Computed values

Within rVV10, neutral V_Hg (site 3 of 3) in CdHg5S6 (P1) (24-atom cell) is found to have a calculated widest gap near the Fermi level of 0.955 eV and a calculated gap between filled and empty levels of 0.000 eV.

Within DFT (PBEsol), Ir4Ni (I4/m) is found to have a volume of 13.4 Å³/atom.

Within r2SCAN+D3(BJ)-ATM+SOC, the (110) surface of HfNbTi3C5 (I4mm) (8.8 Å film) is found to have a density of states within about 0.2 eV of the Fermi level of 0.212 states/eV per atom.

Within DFT-LDA, SrHN (Cmcm) (remark: doubtful: it includes the strain energy of another functional's geometry) is found to have a formation energy of -0.95 eV/atom.

Within HSEsol+SOC, the (001) ZnSb2 surface (P2_1/c) (8.6 Å film) (remark: doubtful: it includes the strain energy of another functional's geometry) is found to have a surface energy of 0.46 J/m2.

Co_Ni in Zr2Ti3Ni2 (C2/m) (1 in 8) was studied in HSE06 hybrid DFT (remark: doubtful: it includes the strain energy of another functional's geometry), where its substitution energy equals 0.51 eV.

Within r2SCAN+rVV10, Co3NiSe2S6 (C2/m) is found to have a density of states within about 0.4 eV of the Fermi level of 0.531 states/eV per atom and an energy of mixing from Co3NiSe8 and Co3NiS8 in the C2/m structure of 5.873 meV/atom.

the (100) Cs2SnBrI3 surface (Immm) (8.6 Å film) was studied in HISS, where its ionization potential equals 5.08 eV.

Ga_Mo in TaWMo2Se8 (Imm2) (1 in 4) was studied in HSE06+D3(BJ) (remark: doubtful: the cells may differ in a second way, such as a distortion that only some of them made, so their differences needn't come from the stated change), where its density of states within about 0.4 eV of the Fermi level equals 0.289 states/eV per atom.

I_S in LaAuSTe (Pbcm) (1 in 8) was studied in r2SCAN meta-GGA, where its substitution energy equals 1.52 eV.

The (001) surface of Ni2Cu (I41/amd) (20.9 Å film) was studied in EAM (force field), where its surface energy equals 2.84 J/m2.

Within DFT (PBEsol), a neutral Pt vacancy in V6PtGa (Pm-3) (32-atom cell) is found to have a density of states within about 0.4 eV of the Fermi level of 1.268 states/eV per atom.

Neutral Ni_Co in CoPtNi3Al3 (P4mm) (32-atom cell, from the pure elements) was studied in BEEF-vdW (remark: doubtful: it includes the strain energy of another functional's geometry), where its formation energy equals -0.02 eV.

Within HLE17, a film with its surfaces parallel to the (0001) planes of Ti6Al2O (about 9 Å thick (on the ordered crystal's own axes), with Hf for the outermost Ti) is found to have a work function of 4.63 eV.

Within DFT (PBEsol), Ge_Al in ordered Mg3Ga0.5Al0.5 (P4/mmm) (1 in 4) is found to have a density of states within about 0.4 eV of the Fermi level of 0.400 states/eV per atom.

Ag_Ir in Ti6IrPd (Pm-3) (1 in 4) was studied in SG4, where its density of states within about 0.4 eV of the Fermi level equals 1.328 states/eV per atom.

A neutral Rh-on-Ir antisite in Mg4IrRhSn2 (P-6m2) (32-atom cell, from the pure elements) was studied in BEEF-vdW (remark: doubtful: it includes the strain energy of another functional's geometry), where its formation energy equals -0.20 eV.

Within rVV10, Sc4Se3STe2 (Cm) is found to have a formation energy of -1.52 eV/atom.

Within r2SCAN meta-GGA, the (100) surface of Mg2LaInSi (I4mm) (4.4 Å film) is found to have a surface energy of 0.98 J/m2.

Within rev-vdW-DF2, Ti2Rh3 (I4/mmm) (remark: doubtful: it includes the strain energy of another functional's geometry) is found to have a formation energy of -0.70 eV/atom.

Within N12, Mg2LaPt2 (I4/mmm) is found to have a calculated band gap of 0.00 eV.

Ag_Ti in TiCoSi (P-62m) (1 in 9) was studied in DFT (PBEsol), where its substitution energy equals 2.56 eV.

P_S (site 3 of 6) in TiSn3S6Te2 (P3m1) (1 in 24) was studied in PET-OMAD-S (machine-learned potential) (remark: doubtful: it includes the strain energy of another functional's geometry), where its substitution energy equals 1.57 eV.

Within HISS, CsInBr3 (P-1) is found to have a calculated smallest direct gap of 4.127 eV.